formula, case, theory, valence band maximum below the vacuum level [eV]
SnMoS4, "two-dimensional crystal, biaxial strain ε∥ = +0.8%", DFT-r2SCAN, 6.0
As2Se3, "two-dimensional crystal, biaxial strain ε∥ = +1.2%", DFT-PBEsol, 5.2